Calculated properties

crystal; symmetry; system; method; remark; result; experiment
Zn2CdS3; P3m1; +0.8% (11-20) biaxial strain; PET-OMAD-S (machine-learned potential); -; "energy difference ΔE with respect to the unstrained lattice 1.058 meV per atom; mean biaxial stress (tension positive) 0.995 GPa"; -
Ag5Pt; P4/mmm; -; r2SCAN; -; ρλ figure of merit for c-axis transport 12.98 10⁻¹⁶ Ω m²; -
Ga2Mo3VC2; P3m1; -; SevenNet-l3i5 (machine-learned potential); without LO-TO splitting; top zone-centre optical mode 555 cm^-1; -
MnGaSn; I4mm; +1.5% biaxial strain in the (001) plane, other dimensions held; r2SCAN; -; "density of states within about 0.4 eV of the Fermi energy 0.521 states/eV per atom; highest phonon frequency at q = 0 for the cell used in the calculation 167.6 cm^-1; highest spin moment of any atom 4.012 Bohr magnetons"; -
BiRuLa3; R3m; -; PET-OMat-S (machine-learned potential); -; mean atomic volume 33.0 Å3/atom; -
Zn5HgS4Se2; P3m1; -; Stillinger-Weber (force field); -; lowest zone-centre optic mode frequency (negative when imaginary) 34.62 cm^-1; -
Pb4SeTe3; P4/mmm; -1.5% biaxial strain in the (110) plane; HSE06; -; "calculated minimum direct energy gap 0.667 eV; energy difference ΔE with respect to the unstrained lattice 6.083 meV per atom; mean biaxial stress (tension positive) -2.030 GPa"; -
Cu5Co; P4/mmm; using the CoPt5 cell parameters; HSE06; -; magnetization M 0.40 μ_B/atom; -
Al4Rh2Ir; Cmmm; -; LDA; -; density of states within about 0.2 eV of the Fermi energy 0.379 states/eV per atom; -
IrYH6; R-3m; -; r2SCAN; -; lowest zone-centre optic mode frequency (negative when imaginary) 60.85 cm^-1; -
RbGeSbI6; P312; -; SevenNet-0 (machine-learned potential); -; formation energy per atom -0.77 eV atom⁻¹; -
SiGe; P63mc; +0.5% biaxial strain in the (10-10) plane; PBEsol; -; lowest zone-centre optic mode frequency (negative when imaginary) 61.51 cm^-1; -
GaTlLi2Te4; I-4; -; HSE06; -; calculated electronic band gap 1.67 eV; -
gamma-MoC; P-6m2; -; PBEsol; -; B0 373 GPa; -
NbTa2AsN2; Amm2; -; PET-OMAD-S (machine-learned potential); -; mean atomic volume 12.8 Å3/atom; -
Al2ScYN4; R3m; -0.8% (10-10) biaxial strain; r2SCAN; -; mean atomic volume 10.5 Å3/atom; -
AlB5P5As; Pm; +2% uniaxial strain along [010], other dimensions held; PBEsol; -; "density of states within about 0.4 eV of the Fermi energy 0.067 states/eV per atom; energy difference ΔE with respect to the unstrained lattice 3.621 meV per atom; applied uniaxial stress (σ > 0 for tension) 4.642 GPa"; -
GaCuSiSe4; I-4; -; PBEsol; -; mean atomic volume 22.6 Å3/atom; -
gamma-Sr2GeSe4; -; -; PBEsol; -; low-frequency dielectric constant 12.4; -
europium disilicide; P6/mmm; -; SevenNet-0 (machine-learned potential); "not the ground state; without LO-TO splitting"; top zone-centre optical mode 284 cm^-1; -
monoclinic AgCNS; -; pressurized to 8 GPa; HSE06; -; calculated minimum direct energy gap 3.171 eV; -
AlMo2WC2; P6_3/mmc; -; SevenNet-0 (machine-learned potential); -; "C44 60.62 GPa; Poisson's ratio (Voigt–Reuss–Hill average) 0.380; speed of sound (longitudinal, polycrystalline) 4.790 km s⁻¹; shear sound speed (polycrystalline) 2.105 km s⁻¹; θD^el 306.1 K"; -
Zn3CuTe4; P-43m; -1% (110) biaxial strain; PBEsol+D3(BJ); -; density of states within about 0.2 eV of the Fermi energy 0.486 states/eV per atom; -
PbSnGe2Si8; P1; +2.4% (010) biaxial strain; PET-OMat-S (machine-learned potential); without LO-TO splitting; top zone-centre optical mode 461 cm^-1; -
calcium titanate-type magnesium aluminate; -; -; r²SCANh; -; calculated electronic band gap 7.10 eV; -
ordered Mg0.25Hg0.75Se; P-43m; using the MgHg3S4 cell parameters; evGW0@r²SCAN; -; calculated minimum direct energy gap 0.945 eV; -
tungsten phosphide; P-6m2; -; r²SCAN-L; -; formation energy per atom -0.36 eV atom⁻¹; -
NaRbTe; P4/nmm; -; PBEsol; -; mean atomic volume 36.3 Å3/atom; -
MgCdHg3Se5; R3m; -; PBEsol; -; lowest zone-centre optic mode frequency (negative when imaginary) 17.61 cm^-1; -
wurtzite-stannite copper zinc silicon sulfide; -; +0.75% (001) biaxial strain; TM; -; calculated minimum direct energy gap 1.446 eV; unstrained Cu2ZnSiS4 (wurtz-stannite, Pmn21): smallest direct gap 3.32 eV (300 K)
YSc2InN4; R3m; -; CAM-B3LYP; -; calculated electronic band gap 4.98 eV; -
GaMn3Hf2; R-3m; +1% (0001) biaxial strain; r2SCAN; -; "density of states within about 0.2 eV of the Fermi energy 0.814 states/eV per atom; energy difference ΔE with respect to the unstrained lattice 3.360 meV per atom; mean biaxial stress (tension positive) 3.752 GPa"; -